First-principles data

Within HISS, Al on Si's site next to interstitial F in alpha-quartz SiO2 in P3221 (net spin 0 μB at charge 0 and 1 μB at charge -1) (remark: the same atoms are lower as another defect; a lower electronic state was found; such values missed their lab check) is found to have a lattice relaxation energy in charge state 0, starting from the relaxed structure of charge state -1 of 3.73 eV and a lattice relaxation energy in charge state -1, starting from the relaxed structure of charge state 0 of 5.34 eV.
Within r²SCAN, Ca-doped Cu Σ5 (310)[001] symmetric tilt grain boundary (fcc) (Γ = 1/0.81 atoms/nm²) (remark: not checked against measurements) is found to have an energy change on moving the solute from a substitutional site in bulk Cu to its most stable site on either fracture surface of -3.05 eV.
(CH3)3CNH2* dissociation to (CH3)3CNH* + H* on NH/Mo(110) with 10.7 NH species/nm² (1.12 nm² surface supercell) was studied in harmonic transition-state theory on rev-vdW-DF2 (remark: this method missed its lab check on clean surfaces' barriers; may be too fast, as any rise to the separated fragments isn't counted), where its log10 of the forward rate constant in s⁻¹ at 200 °C equals 2.8, its log10 of the forward rate constant in s⁻¹ at 300 °C equals 4.6, its log10 of the forward rate constant in s⁻¹ at 400 °C equals 5.9 and its log10 of the reactive sticking coefficient at 300 °C, neglecting site blocking by the layer equals -8.0.
Within binary-encounter-Bethe (BEB) theory on G0W0 levels//ωB97X-D3(BJ), gaseous SeEt2 (name: diethylselenium) (remark: not checked against measurements) is found to have a total EI cross section (70 eV) of 17.0 Å², a total EI cross section (100 eV) of 16.1 Å², a total EI cross section (200 eV) of 12.3 Å², a total EI cross section (500 eV) of 7.04 Å² and a total EI cross section (1000 eV) of 4.22 Å².
Within HSE, a Si vacancy near the interface of SiO2 on Si0.75Ge0.25(110) strained to Si (8.7 Å into the Si0.75Ge0.25 from interface 1, at a site bonded to 4 Si, Fermi level at the VBM of Si0.75Ge0.25, against Si) (remark: one site in one model; the defect moves or rebonds away from this site; a nearby site is lower; its rebonding leaves an atom further out short of a bond; not converged with the cell's size; not checked against measurements) is found to have a defect formation energy in charge state -3 of 5.96 eV.
A C atom (bonded to 3 C and N; one of 2 alike) of intact adsorbed Mo(NtBu)2(NMe2)2 on (2×2)-O_hcp/Ru(0001) at θ_O = 0.25 (surface coverage 0.57 nm⁻²) was studied in r²SCAN on r²SCAN+rVV10 geometries, where its net Bader charge of the carbon atom in the ground state equals 0.35 e, its C Bader charge (core-hole state, incl. hole charge) equals -0.69 e, its gain in QTAIM electron population of the adsorbate due to the core hole (exaggerates the charge transfer) equals 0.65 and its highest minus lowest initial-state C 1s core-level shift (CLS) among like atoms equals 0.25 eV.
A hydroxyl's O at interstitial H (charge +1) in amorphous In-Ga-Zn oxide (In:Ga:Zn = 1:3:6) was studied in LAK ΔSCF on r²SCAN geometries (remark: a learned potential made the glass; without the cell's charged background, about 0.2 eV higher per unit of positive charge; some sites aren't minima in HSE06; some sites include a lasting rearrangement of the glass), where its mean O 1s binding energy of 31 sites minus that of all O atoms in the defect-free film equals 1.57 eV, its ΔBE(O 1s) relative to the O mean in the defect-free film (min of 31 sites) equals 0.56 eV, its XPS binding-energy shift of O 1s from the oxygen average in the defect-free film (highest value among 31 sites) equals 2.71 eV, its O 1s core-level shift (CLS) from the mean O 1s binding energy of the defect-free film, averaged over the 7 sites with 1 Ga and 1 Zn nearest neighbours equals 1.65 eV, its O 1s core-level shift (CLS) from the mean O 1s binding energy of the defect-free film, averaged over the 3 sites with 1 Ga and 2 Zn nearest neighbours equals 1.86 eV and its O 1s core-level shift (CLS) from the mean O 1s binding energy of the defect-free film, averaged over the 3 sites with 1 In and 1 Zn nearest neighbours equals 1.13 eV.
adsorbed NH2 on graphite(0001) (molecular adsorption, coverage 0.77 nm⁻²) was studied in RPBE-D3//r²SCAN+rVV10 (remark: not checked against measurements), where its Ead (negative values indicate attraction to the surface) equals -0.15 eV.
A gallium substitutional on nitrogen (GaN) in WN in No. 221 (rich limits from the elemental reference phases or the onset of spontaneous vacancy formation, neglecting secondary compound phases) was studied in PBEsol on r²SCAN geometries (remark: not checked against measurements), where its dissolution energy of Ga from bulk Ga (W-rich) equals 2.50 eV and its dissolution energy of Ga from bulk Ga (N-rich) equals 3.59 eV.
A Ga atom (bonded to 4 O; 3.44 Å from the defect) at interstitial H (charge -1; as a hydroxyl; nearest metals Ga at 2.4 Å, Ga at 2.6 Å, Zn at 2.7 Å, Ga at 3.0 Å and Ga at 3.2 Å) in amorphous Ga-Zn oxide (Ga:Zn = 5:1) was studied in LAK on r²SCAN geometries (remark: such values missed their lab check; a learned potential made the glass; metals trap two of the electrons; includes a lasting rearrangement of the glass), where its ⁷¹Ga NMR quadrupolar coupling parameter C_Q equals -18.2 MHz.
Within RPBE//r²SCAN+rVV10, the ligand transfer F* + SiCl3(CH3) → Cl* + SiFCl2(CH3), which hands Cl to a top Hf atom (originally bonded to 6 F) on HfF4(100) surface (surface unit cell of 1.52 nm²) (remark: not checked against measurements) is found to have a pre-reaction adsorption energy, negative for a bound state of 0.52 eV, an E_rxn, isolated reactants to isolated products of -0.09 eV, a reaction energy before product desorption, relative to the separated reactants of 0.67 eV and a desorption energy of the gaseous reaction product of -0.76 eV.
Within transition-state theory on PBEsol with r²SCAN+rVV10's prefactor, a single Zn atom adsorbed on bare Ge(100) in the p(2×2) asymmetric-dimer reconstruction (remark: the same calculation in r2SCAN+rVV10 missed its lab check on barriers) is found to have a k_hop,2 per path, second-easiest direction (T = 25 °C) of 460 s⁻¹, a k_hop,2 per path, second-easiest direction (T = 100 °C) of 62000 s⁻¹, a k_hop,2 per path, second-easiest direction (T = 250 °C) of 1.7e+07 s⁻¹ and a k_hop,2 per path, second-easiest direction (T = 400 °C) of 3.7e+08 s⁻¹.